DFT results

crystal; symmetry; case; theory; remark; result
SrH2S2; -; ultrathin sheet, two monolayers stacked with a 180° twist, hydrogen above hydrogen; HSE06+D3; -; ionisation energy 6.02 eV
Ag2CsBrCl2; Cmcm; -; r²SCAN; -; "a 9.865 Å; length of lattice vector b 13.47 Å; c-axis lattice parameter 5.770 Å; ρ 4.325 g/cm3; mean nearest-neighbour (NN) spacing 2.771 Å; avg. distance from Cl to its 2 NNs 2.539 Å"
BaGaBi; P3m1; -; SevenNet-0+D3(BJ) (machine-learned potential); doubtful: it relaxed to a cell whose proportions differ from the given one's by over 8%; "c44 13.28 GPa; VRH Poisson's ratio 0.373; longitudinal wave speed cL in a polycrystal 2.520 km/s; transverse wave speed cT in a polycrystalline solid 1.133 km/s; Debye temperature from elastic constants 118.4 K"
ZnNiPdHf; F-43m; -; GGA-PBEsol; -; near-Fermi-level density of states (DOS, window half-width ≈ 0.4 eV) 0.622 states/eV per atom
Cd3Mg3Se2Te4; Cm; -; HSE; -; calculated band gap 2.06 eV
Na4SiGeO6; Cm; 2/2 superlattice; GW (G0W0@HSE06); -; calculated band gap 6.80 eV
Cu6TiIn; P21/m; 2 + 2 superlattice; PET-OMAD-S (machine-learned potential); -; volume 13.0 Å³/atom
MoWO6; P3; 2 + 2 superlattice; DFT-LDA; -; calculated band gap 2.23 eV